Formula & Space group & Case & Functional & Remark & Result \\
\hline
InGaZnO4 & P2/m & Zn on Ga's site, Ga and Zn ordered in rows, charge -1 & r²SCAN & - & Bader charge of one Zn atom 0.0 Å from the defect center 1.33 e; O Bader charge averaged over 4 atoms located 2.0 Å from the center of the defect -1.29 e; Bader charge of one O atom 2.3 Å from the defect center -1.31 e; Bader charge of one Ga atom 3.1 Å from the defect center 1.93 e; Zn Bader charge averaged over 2 atoms located 3.2 Å from the center of the defect 1.34 e; Ga Bader charge averaged over 2 atoms located 3.3 Å from the center of the defect 1.92 e \\
bare wurtzite ZnO(10-10) & - & surface Zn atom (bonded to 3 O, and to N of the adsorbate; level with the adsorbate-free surface's top heavy atom; Zn-O 1.94 to 2.06 Å, Zn-adsorbate N 2.03 Å) beside the adsorbed product of the step Hf(NMe2)4 → Hf(NMe2)3* + NMe2*, coverage 0.75 per nm² & r²SCAN on r²SCAN+rVV10 geometries & the product may have lower forms & ground-state QTAIM charge of Zn 1.23 e; net Bader charge of the core-ionized zinc atom, core-hole charge included 1.79 e \\